First-principles data

At the r2SCAN+rVV10 level, a ferroelectric o-phase (Pca21) Hf0.5Zr0.5O2 (001) layer between two grounded N-terminated TiN (111) contacts (4 cation planes thick, ordered alloy, rock-salt TiN strained to fit the film, abrupt single-domain model, polarization counted from cubic fluorite, polarity named as it started, at the interface that the polarization points away from) (remark: not checked against measurements; the film didn't stay uniform, so its phase and any polarization are only the starting ones; an electrode reconstructed; the film reconstructed here) shows an interfacial O–Ti contact density (O in the film, Ti in the electrode) of 8.8 per nm², a smallest interatomic separation between film-side O and electrode-side Ti of 1.88 Å, an interatomic distance averaged over O(film)···Ti(electrode) contacts of 2.01 Å, an interfacial Hf–Ti contact density (Hf in the film, Ti in the electrode) of 5.0 per nm², a smallest interatomic separation between film-side Hf and electrode-side Ti of 3.08 Å and an interatomic distance averaged over Hf(film)···Ti(electrode) contacts of 3.50 Å.